Simulation summary

DFT-r2SCAN predicts that a neutral Ba vacancy defect (VBa) in ZnAuMg2Ba (I4mm, no. 107) (supercell of 25 atoms) has a density of states within about 0.4 eV of the Fermi energy of 0.602 states/eV per atom.
r2SCAN+D3(BJ) predicts that TaZr2S5Te (Cm, no. 8) has a density of states within about 0.4 eV of the Fermi energy of 0.381 states/eV per atom, a Voigt–Reuss–Hill shear modulus of 22.89 GPa, a Hill Young's modulus E_H of 55.99 GPa and a Hill-averaged Poisson ratio of 0.223.
DFT-HSE06 gives a substitutional Ru impurity at the Si site (RuSi) in CrB-type scandium monosilicide (Cmcm, no. 63) (1-in-14 replacement) a density of states within about 0.4 eV of the Fermi energy of 0.445 states/eV per atom.
DFT-r2SCAN predicts that a substitutional W impurity at the Nb site (WNb) (site 2 of 2) in Nb2TaZr3N6 (P3m1, no. 156) (1-in-8 replacement) has a density of states within about 0.4 eV of the Fermi energy of 0.313 states/eV per atom.